Computed values

Formula & System & Method & Remark & Result \\
\hline
B diffusion toward the bulk at the tetragonal MoSi₂(112) surface with Si termination & 1.2 B atoms/nm², from its most stable site up to 2.15 Å deep to that 2.15 to 4.3 Å deep & BEEF-vdW on rescaled rev-vdW-DF2 geometries & not checked against measurements; a lower route may have been missed & overall energy barrier without zero-point correction 1.58 eV \\
wurtzite GaN containing 16.7 at.% lanthanum relative to total cations & (0001) film at 0% biaxial strain, one quasi-random Ga40La8N48 cell, uniform polarization reversal through the layered hexagonal structure & r²SCAN+rVV10 & this method missed its lab check; real films switch at far lower fields & intrinsic switching field from the maximum slope of the energy path, forward 38.9 MV/cm; intrinsic switching field from the maximum slope of the energy path, backward 39.6 MV/cm \\
Ga dangling bond (backed by two As and one O) with Mg in place of the Ga near the interface of Al2O3 on Ga-terminated GaAs(001) & 0.7 Å into the GaAs from interface 1, the upper cation-terminated (001) face of GaAs against Al2O3 & HISS & one site in one model; shallow levels aren't counted; the defect moves or rebonds away from this site & q(EF = E_VBM), GaAs 2 e; stable charge state at the CBM of GaAs 0.00 e \\
EtCpH adsorbed on Si-terminated CoSi2(111) & EtCpH: 1-ethylcyclopentadiene & RPBE//rev-vdW-DF2 & the same calculation in rev-vdW-DF2 missed its lab check & adsorption energy E_ads (negative = bound) 0.34 eV; formation energy referenced to gas-phase CH₄ and H₂ 8.29 eV \\
amorphous SiO₂ surface bearing 4.1 OH groups per nm² & RuO4 adsorbed on a full inhibitor layer of acetic acid (bound by AcOH + OH* → C2H3O2* + H2O; 3.4 per nm²), 1.45 nm² cell & transition-state theory on HSE06-D3(BJ)//r²SCAN+rVV10 & not checked against measurements; one patch of a glass that a learned potential made; the slab has a lower form; with estimated vibrations & Arrhenius activation energy for molecular desorption (250 °C) 0.47 eV; base-10 logarithm of the rate constant for desorption of the intact molecule in s⁻¹ at 150 °C 9.8; base-10 logarithm of the rate constant for desorption of the intact molecule in s⁻¹ at 250 °C 10.9; base-10 logarithm of the rate constant for desorption of the intact molecule in s⁻¹ at 350 °C 11.6 \\
reaction Ru(CH2CHCH2)2(cod)(g) + 6 HCHO(g) → Ru(s) + 7 C2H2(g) + 6 CO(g) + 10 H2(g) & cod: 1,5-cyclooctadiene & rev-vdW-DF2 & this method missed its lab check, putting depositions too far uphill & electronic energy of reaction 19.42 eV; thermodynamic driving force as ΔG of reaction at 200 °C, each gas at 1 bar 5.69 eV; thermodynamic driving force as ΔG of reaction at 300 °C, each gas at 1 bar 3.35 eV; thermodynamic driving force as ΔG of reaction at 400 °C, each gas at 1 bar 0.98 eV \\
pristine Si(001)(2×1) & band of the antisymmetric C-H stretch of CH3 bonded to Si (2 modes per cell) at the reacting site after the step SiH3CH3(g) → SiH2CH3* + H* (at neighbouring atoms of two dimers in one row (bare Si and bare Ge)), 2.4 nm² cell & GGA-PBEsol & the product may have lower forms & mean length of the bonds involved in the stretch 1.104 Å \\
SiFI₃(ads) → SiFI₂(ads) + I(ads) on Si-terminated C54-phase TiSi₂(111) & - & optB88-vdW//rev-vdW-DF2 & the same calculation in rev-vdW-DF2 missed its lab check & activation energy (Ea) relative to the adsorbed reactant state 0.15 eV; transition-state energy referenced to the vapour-phase reactant -0.60 eV \\
am-InGaZnO₄ & O atom (bonded to 2 In and 1 Ga at 1.88 to 2.27 Å), defect-free, quenched sample 6 & r²SCAN with semicore states & such values missed their lab check; a learned potential made the glass & ¹⁷O quadrupole coupling C_Q (eQV_zz/h) 5.43 MHz \\
hydroxylated anatase TiO₂(001) (4.7 terminal OH nm⁻²) & reaction O-H* + HfCl4 → O-HfCl3* + HCl (first ligand exchange), 1.28 nm² cell & rev-vdW-DF2//r²SCAN+rVV10 & r2SCAN+rVV10 missed its lab check on barriers; a lower path may exist & surface reaction barrier from the adsorbed reactant, E_act 0.65 eV; transition state energy with respect to the isolated reactants -0.47 eV; energy barrier of the reverse surface reaction, from adsorbed products 0.40 eV; overall energy barrier including desorption (largest rise from any state to a later one) 0.65 eV \\
wurtzite ZnO & Mg-vacancy pair (Mg_Zn–V_Zn), charge 0, spin 1, about C1 symmetry, nucleus: Zn with 4 O at 1.93 to 2.01 Å, 3.97 Å from the atom with the most spin & DD-PBE0 on HSE06 geometries & the isotropic part lacks core polarization & isotropic hyperfine coupling constant of ⁶⁷Zn -9.12 MHz; axial hyperfine parameter b(⁶⁷Zn) (where A∥ = a + 2b) 1.13 MHz \\
gaseous SiH(NH2)3 & name: triaminosilane & ωB97M-V//ωB97X-D3(BJ) & not checked against measurements & VIE 9.36 eV; adiabatic IP 8.75 eV \\